Computed values

PET-OMat-S (machine-learned potential) run on CsKRb2Mg4As4 in I4mm, tetragonal finished: elastic stiffness coefficient c44 = 11.99 GPa, Voigt-Reuss-Hill Poisson ratio ν_VRH = 0.208, longitudinal wave velocity of the polycrystalline aggregate = 3.473 km/s, S-wave velocity of the polycrystalline material = 2.108 km/s, θD^el = 223.5 K
HISS run on Mg4S2SeTe in Pm finished: computed Eg = 3.3 eV
DFT-HSE06 run on Sn4SSe2Te in R3m (remark: doubtful: the cells may differ in a second way, such as a distortion that only some of them made, so their differences needn't come from the stated change) finished: computed Eg = 0.3 eV
EAM (force field) run on AgCu5 in Cmmm, orthorhombic finished: average volume per atom = 13 A^3/atom
DFT-r2SCAN run on Hf4CuGeC2 in P-6m2, hexagonal finished: E_form = -0.7 eV atom⁻¹
DFT-PBEsol run on YAgTeSe in Cmm2, orthorhombic finished: average volume per atom = 26 A^3/atom
SevenNet-l3i5 (machine-learned potential) run on W2RuAl in I4/mmm, tetragonal finished: average volume per atom = 15 A^3/atom
MS2 run on KLuO2 in P6_3/mmc, hexagonal (remark: doubtful: it includes the strain energy of another functional's geometry) finished: E_form = -2.9 eV atom⁻¹
SCAN+rVV10 run on YNaO2 in C2/m, monoclinic finished: computed direct gap Eg,dir = 5.203 eV
DFT (LDA) run on ScInAuAl in Pmmm, orthorhombic (remark: doubtful: it includes the strain energy of another functional's geometry) finished: E_form = -0.5 eV atom⁻¹
DFT-PBEsol run on Zr3Pt4Sb4 in I-42m, tetragonal finished: hole effective mass (harmonic mean over directions) = 0.483 m_0, Voigt–Reuss–Hill shear modulus = 51.75 GPa, Young's modulus E in the Hill approximation = 136.6 GPa, elastic stiffness coefficient c11 = 183.5 GPa, elastic stiffness coefficient c12 = 99.51 GPa
DFT-PBEsol run on Mg2CuInSe4 in I-42m finished: electron band mass = 0.10 m_0